amorphous In-Ga-Zn oxide (In:Ga:Zn = 2:1:1), O atom (bonded to 2 In and 2 Zn; 2.58 Å from the defect) at an O vacancy with one H 2.6 Å away (charge -1; as H on metal; the missing O was bonded to 1 In, 1 Ga and 2 Zn; the metals nearest to the vacant site are Ga at 1.6 Å, In at 1.7 Å, Zn at 2.2 Å, Zn at 2.3 Å and Zn at 3.6 Å) by HSE06 on r2SCAN geometries (remark: such values missed their lab check; a learned potential made the glass; metals trap two of the electrons, and in HSE06 such forms are almost never as stable as charge +1) -> C_Q (e²qQ/h) of ¹⁷O -2.69 MHz
periclase (magnesium oxide), substitutional N on the O site neighboring substitutional N on the O site, charge +3, C2v symmetry, local vibrational mode: the highest of 2, mainly a stretch of N-N by DFT (r2SCAN) (remark: its lab check passed, but had no case like this) -> change in harmonic vibrational wavenumber upon ¹⁵N labeling of both ¹⁴N atoms in the defect -62.0 cm^-1
reactant complex of the gas-phase abstraction Ta((CH3)3CN)(N(CH3)2)3 + OH → Ta(CH3C(CH2)(CH3)N)(N(CH3)2)3 + H2O, doublet spin state by PBE0-D3(BJ)//ωB97X-D3(BJ) (remark: not checked against measurements) -> enthalpy relative to the separated reactants at 298 K -211.8 kJ mol⁻¹
hydroxylated monoclinic HfO2(-111), with 2.3 terminal OH and 2.3 bridging OH per nm², O atom (bonded to C, and to 2 Hf of the surface) of intact adsorbed Cr(CO)6, coverage 0.76 per nm² by PBEsol ΔSCF on r2SCAN+rVV10 geometries (remark: its lab check passed, but had no case like this; a bond of the surface opens; less sure, as electrons probably drifted into a level that the hole pulls down) -> binding energy Eb of the oxygen 1s level with respect to the vacuum level of the surface without adsorbates (calibrated to one measured line) 536.86 eV, oxygen 1s core-electron binding energy shift (ΔCEBE) from the same level in the substrate 1.52 eV
zinc-blende GaAs (F-43m), O on As's site next to Si on Ga's site, charge +1, spin 1/2, about C1 symmetry, nucleus: Ga with 3 As at 2.45 to 2.48 Å, with the most spin by PBEsol on HSE06 geometries (remark: this charge is never the stable one; the isotropic part lacks core polarization) -> isotropic hyperfine parameter a(⁶⁹Ga) 1240 MHz, ⁶⁹Ga anisotropic hyperfine parameter b (A∥ = a + 2b) 59.9 MHz
cubic Y2O3 (Ia-3), Ca on Y's site next to Zr on Y's site, charge -1, spin 1/2, on the Y site with 6 O at a mean 2.28 Å and the Y site with 6 O at a mean 2.28 Å, about C1 symmetry, nucleus: Y with 6 O at 2.24 to 2.37 Å, 3.81 Å from the atom with the most spin by DD-PBE0 on HSE06 geometries (remark: hardly checked against measurements for such a metal; the orbital term is left out, and may be large; the isotropic part lacks core polarization) -> ⁸⁹Y Fermi contact coupling a_iso -12.3 MHz, axial component b of the ⁸⁹Y hyperfine tensor (where A∥ = a + 2b) -2.35 MHz
a-Ga-Zn-O (cation ratio Ga:Zn = 1:2), Zn atom (bonded to 4 O; 3.35 Å from the defect) at an O vacancy holding one H (charge -1; as H on metal; the missing O was bonded to 2 Ga and 1 Zn; nearest metals Zn at 1.8 Å, Ga at 1.9 Å, Ga at 2.1 Å, Zn at 2.7 Å and Ga at 3.4 Å) by LAK on r2SCAN geometries (remark: such values missed their lab check; a learned potential made the glass; metals trap two of the electrons, and in HSE06 such forms are almost never as stable as charge +1) -> ⁶⁷Zn NMR quadrupolar coupling parameter C_Q -15.5 MHz
α-cristobalite SiO₂(101) at 4.9 single silanols nm⁻² after addition of HCl (4.9 nm⁻²), one impact of a neutral 25 eV Ar atom, incident along the normal, aimed at a point 0.1 Å from the highest Si atom, on a line that passes 1.42 Å from Cl 2.3 Å above the top and 0.07 Å from H 0.8 Å above the top, slab at 0 K, at the moment of the greatest force on the projectile by DFT (r2SCAN) (remark: not checked against measurements; one trajectory, not a mean) -> potential energy relative to the slab at rest and the projectile at infinity 5.75 eV
V_O + F near the interface of a-HfO₂ on a-Al₂O₃, in the amorphous HfO₂, 0.9 Å away from interface 1 by HISS (remark: one site in one model; not checked against measurements) -> binding energy of F relative to a free F atom (positive if bound), Fermi level at the CBM of amorphous HfO₂ 4.88 eV
(111)-oriented copper with 13.7 × 10¹⁴ oxygen atoms/cm² added to its bare surface, recoil ejection of O from the surface, O recoil perpendicular to and away from the surface, outermost site, 3 O–Cu surface bonds, cell area 0.66 nm², 0 K by RPBE on r2SCAN geometries (remark: the same calculation in r2SCAN missed its lab check on differences between elements' cohesive energies) -> neutral O removal energy at frozen geometry 5.91 eV
a-Ga-Zn-O (cation ratio Ga:Zn = 5:1), O atom (bonded to 3 Ga; 3.59 Å from the defect) at an O vacancy holding two H (charge +2; as one H on metal and a hydroxyl; the missing O was bonded to 3 Ga; nearest metals Ga at 1.9 Å, Ga at 2.0 Å, Ga at 2.1 Å, Zn at 3.0 Å and Ga at 3.1 Å) by DFT (r2SCAN) (remark: not checked against measurements; a learned potential made the glass; without the cell's charged background, about 0.2 eV higher per unit of positive charge; with the core hole its sign may differ) -> O 1s binding energy shift without final-state effects, relative to the O average in the defect-free film 0.19 eV, change in the atom's initial-state O 1s binding energy on introducing the defect -0.01 eV
clean GaN(101̄0) apart from one Al atom occupying the nearest like top-layer site not bonded to the site, reaction NH3(g) + CH3* → NH2* + CH4(g) (exchange with a surface group; the molecule's H atom bonds to the surface group's C atom, and the rest of the molecule stays on the surface) at a surface Ga atom, with an H-terminated N neighbour, 1.32 nm² supercell by rev-vdW-DF2//r2SCAN+rVV10 (remark: not checked against measurements) -> adsorption energy of the reactant before it reacts (negative values mean binding) -1.88 eV, reaction energy from separated reactants to separated products -0.82 eV, reaction energy from separated reactants to adsorbed products, before desorption -0.60 eV